OFR2 gives C on the N site (next to 3 Hf and 3 Sc) in Sc2HfN3 (P-3m1) (substitution level 1/12) a density of states within about 0.4 eV of the Fermi level of 0.159 states/eV per atom.